Computed values

When Zr5TaFe4 in No. 123 is calculated with r²SCAN, the electrons per atom (filled shells, Zr 4d) is 3.2, the band centre from the Fermi level (filled shells, Zr 4d) is -1.98 eV, the electrons per atom (filled shells, Ta 5d) is 4.0, the band centre from the Fermi level (filled shells, Ta 5d) is -1.55 eV, the electrons per atom (filled shells, Fe 3d) is 6.9 and the band centre from the Fermi level (filled shells, Fe 3d) is -1.58 eV.
When Nb2NiS6 in No. 12 is calculated with r²SCAN+rVV10, the electrons per atom (filled shells, Ni 3d) is 8.7, the band centre from the Fermi level (filled shells, Ni 3d) is -2.14 eV, the electrons per atom (filled shells, Nb 4d) is 3.9, the electrons per atom (filled shells, S 3p) is 4.4 and the band centre from the Fermi level (filled shells, S 3p) is -3.34 eV.
When Sr2Ge2Sb in No. 127 is calculated with r²SCAN+rVV10, the electrons per atom (filled shells, Sb 5p) is 3.7 and the band centre from the Fermi level (filled shells, Sb 5p) is -2.63 eV.
We ran r²SCAN on Cs2RbVO4 in P21/m and found that its electrons per atom (filled shells, Cs 5p) is 5.9, its band centre from the valence band top (filled shells, Cs 5p) is -6.88 eV, its electrons per atom (filled shells, Rb 4p) is 6.0, its band centre from the valence band top (filled shells, Rb 4p) is -9.33 eV, its electrons per atom (filled shells, V 3d) is 3.0 and its band centre from the valence band top (filled shells, V 3d) is -2.27 eV.
When Ba5Rh3 in P63/mcm is calculated with r²SCAN, the electrons per atom (filled shells, Ba 5p) is 5.9, the band centre from the Fermi level (filled shells, Ba 5p) is -13.90 eV, the electrons per atom (filled shells, Rh 4d) is 9.1 and the band centre from the Fermi level (filled shells, Rh 4d) is -1.64 eV.
We ran r²SCAN+U on Cu3MgO4 in Pmm2 and found that its electrons per atom (filled shells, Cu 3d) is 9.2, its band centre from the valence band top (filled shells, Cu 3d) is -3.80 eV, its electrons per atom (filled shells, O 2p) is 5.3 and its band centre from the valence band top (filled shells, O 2p) is -3.41 eV.
We ran r²SCAN on ZrTiSi in No. 129 and found that its electrons per atom (filled shells, Zr 4d) is 3.1, its band centre from the Fermi level (filled shells, Zr 4d) is -1.73 eV, its electrons per atom (filled shells, Ti 3d) is 3.0, its band centre from the Fermi level (filled shells, Ti 3d) is -1.45 eV, its electrons per atom (filled shells, Si 3p) is 3.2 and its band centre from the Fermi level (filled shells, Si 3p) is -2.68 eV.
We ran r²SCAN on Cr2As in No. 189 and found that its electrons per atom (filled shells, Cr 3d) is 5.1, its band centre from the Fermi level (filled shells, Cr 3d) is -2.04 eV, its electrons per atom (filled shells, As 4s) is 1.5, its band centre from the Fermi level (filled shells, As 4s) is -12.18 eV, its electrons per atom (filled shells, As 4p) is 4.0 and its band centre from the Fermi level (filled shells, As 4p) is -4.38 eV.
When Ba2Sb2O5 in No. 62 is calculated with r²SCAN, the electrons per atom (filled shells, O 2p) is 5.2 and the band centre from the valence band top (filled shells, O 2p) is -2.25 eV.
When C18H12CuKN2O2 in No. 2 is calculated with r²SCAN+rVV10, the electrons per atom (filled shells, O 2p) is 4.8, the band centre from the valence band top (filled shells, O 2p) is -4.23 eV, the electrons per atom (filled shells, N 2p) is 3.3, the band centre from the valence band top (filled shells, N 2p) is -5.76 eV, the electrons per atom (filled shells, H 1s) is 0.6 and the band centre from the valence band top (filled shells, H 1s) is -6.90 eV.
We ran r²SCAN on Fe3PdAs8 in No. 10 and found that its electrons per atom (filled shells, As 4p) is 3.4 and its band centre from the Fermi level (filled shells, As 4p) is -3.68 eV.
When U3F12·H2O in No. 8 is calculated with r²SCAN+U, the electrons per atom (filled shells, H 1s) is 0.3, the band centre from the valence band top (filled shells, H 1s) is -7.96 eV, the electrons per atom (filled shells, F 2p) is 5.4 and the band centre from the valence band top (filled shells, F 2p) is -4.59 eV.
We ran r²SCAN+rVV10 on Hg2(H2S)(SH) in P1 and found that its electrons per atom (filled shells, Hg 5d) is 10, its band centre from the Fermi level (filled shells, Hg 5d) is -7.07 eV, its electrons per atom (filled shells, H 1s) is 0.6, its band centre from the Fermi level (filled shells, H 1s) is -6.96 eV, its electrons per atom (filled shells, S 3p) is 4.7 and its band centre from the Fermi level (filled shells, S 3p) is -4.37 eV.
When LiTlScBr5 in No. 15 is calculated with r²SCAN+rVV10, the electrons per atom (filled shells, Tl 6s) is 2.0, the band centre from the valence band top (filled shells, Tl 6s) is -3.28 eV, the electrons per atom (filled shells, Tl 6p) is 0.8, the electrons per atom (filled shells, Sc 3d) is 1.5, the electrons per atom (filled shells, Br 4p) is 5.5 and the band centre from the valence band top (filled shells, Br 4p) is -1.73 eV.
We ran r²SCAN on Sr2EuNbO6 in No. 14 and found that its electrons per atom (filled shells, Eu 5d) is 1.3, its band centre from the valence band top (filled shells, Eu 5d) is -2.90 eV, its electrons per atom (filled shells, Eu 4f) is 6.2, its band centre from the valence band top (filled shells, Eu 4f) is -0.91 eV, its electrons per atom (filled shells, Nb 4d) is 2.5 and its band centre from the valence band top (filled shells, Nb 4d) is -3.86 eV.
We ran r²SCAN on La5Cu19P12 in No. 189 and found that its electrons per atom (filled shells, La 5d) is 2.3, its electrons per atom (filled shells, La 4f) is 0.2, its band centre from the Fermi level (filled shells, La 4f) is -2.09 eV, its electrons per atom (filled shells, Cu 3d) is 9.7, its band centre from the Fermi level (filled shells, Cu 3d) is -3.35 eV and its electrons per atom (filled shells, P 3p) is 4.1.
We ran r²SCAN on Li2Rh in No. 191 and found that its electrons per atom (filled shells, Rh 4d) is 8.6 and its band centre from the Fermi level (filled shells, Rh 4d) is -2.11 eV.
When ZrNi6Sn in No. 123 is calculated with r²SCAN, the electrons per atom (filled shells, Zr 4d) is 3.3, the band centre from the Fermi level (filled shells, Zr 4d) is -3.10 eV, the electrons per atom (filled shells, Ni 3d) is 8.9, the band centre from the Fermi level (filled shells, Ni 3d) is -1.92 eV, the electrons per atom (filled shells, Sn 5s) is 1.5 and the band centre from the Fermi level (filled shells, Sn 5s) is -8.70 eV.
We ran r²SCAN on AgTeF6 in No. 163 and found that its electrons per atom (filled shells, F 2p) is 5.5 and its band centre from the Fermi level (filled shells, F 2p) is -5.09 eV.
We ran r²SCAN on ScFe4As12 in No. 204 and found that its electrons per atom (filled shells, As 4p) is 3.4 and its band centre from the Fermi level (filled shells, As 4p) is -3.52 eV.
We ran r²SCAN+rVV10 on TlGaTe2 in No. 140 and found that its electrons per atom (filled shells, Tl 6s) is 1.9, its band centre from the valence band top (filled shells, Tl 6s) is -4.93 eV, its electrons per atom (filled shells, Tl 6p) is 1.1, its electrons per atom (filled shells, Ga 4s) is 1.2, its band centre from the valence band top (filled shells, Ga 4s) is -6.72 eV and its electrons per atom (filled shells, Ga 4p) is 1.8.
We ran r²SCAN on NaIrCdH6 in No. 216 and found that its electrons per atom (filled shells, Ir 5d) is 8.2, its band centre from the valence band top (filled shells, Ir 5d) is -1.51 eV, its electrons per atom (filled shells, Cd 4d) is 10, its band centre from the valence band top (filled shells, Cd 4d) is -6.97 eV, its electrons per atom (filled shells, H 1s) is 1.3 and its band centre from the valence band top (filled shells, H 1s) is -2.62 eV.
We ran r²SCAN+rVV10 on K2CePaSe4 in P2/m and found that its electrons per atom (filled shells, K 3p) is 6.0, its band centre from the Fermi level (filled shells, K 3p) is -15.37 eV, its electrons per atom (filled shells, Ce 5d) is 1.8, its electrons per atom (filled shells, Ce 4f) is 1.3, its band centre from the Fermi level (filled shells, Ce 4f) is -0.90 eV and its electrons per atom (filled shells, Pa 6d) is 2.3.
When La4NiIr3 in No. 25 is calculated with r²SCAN, the electrons per atom (filled shells, La 5d) is 2.2, the band centre from the Fermi level (filled shells, La 5d) is -2.43 eV, the electrons per atom (filled shells, La 4f) is 0.2, the band centre from the Fermi level (filled shells, La 4f) is -1.78 eV, the electrons per atom (filled shells, Ni 3d) is 8.9 and the band centre from the Fermi level (filled shells, Ni 3d) is -1.56 eV.